Q: What does DFT-HSE06 give for CsRbAuI [R3m]?
A: The computed least direct gap is 3.64 eV, the computed band gap with spin-orbit coupling is 3.38 eV and the computed least direct gap with spin-orbit coupling is 3.60 eV.

Q: What does DFT-HSE06 give for C17H16O2S [P-1]?
A: The computed least direct gap is 3.88 eV and the computed band gap with spin-orbit coupling is 3.87 eV.